First-principles data

Formula; System; Functional; Remark; Result
the reaction Ru(cyclo[C(CH(CH2)(CH3))CHCHC(CH3)CHCH])(chd)* → Ru(chd)* + cyclo[C(CH(CH2)(CH3))CHCHC(CH3)CHCH]* on Ru(10-15); chd: 1,3-cyclohexadiene; rev-vdW-DF2; the barrier may be too low, as DFT didn't follow the whole path; "Ru-C distance in the transition state (breaking bond) 2.55 Å; magnitude of the transition state's imaginary frequency (rigid slab) 130 cm-1; net Bader charge on the adsorbate in the transition state -0.87 e; zero-point correction to the forward barrier -0.01 eV"
the reaction Ru(Me-amd)(CO)2* → Ru(Me-amd)(CO)* + CO* on Ru/Si-terminated CsCl-type RuSi(110); Me-amd: N,N'-dimethylacetamidinate; rev-vdW-DF2; -; "Ru-C distance in the transition state (breaking bond) 2.50 Å; magnitude of the transition state's imaginary frequency (rigid slab) 100 cm-1; net Bader charge on the adsorbate in the transition state -0.57 e; zero-point correction to the forward barrier -0.10 eV"
the reaction Ru(chd)(CO)* → Ru(chd)* + CO* on Al-terminated RuAl(100); chd: 1,3-cyclohexadiene; rev-vdW-DF2; the saddle has no imaginary mode on a rigid slab; "Ru-C distance in the transition state (breaking bond) 3.63 Å; net Bader charge on the adsorbate in the transition state -3.26 e; zero-point correction to the forward barrier -0.02 eV"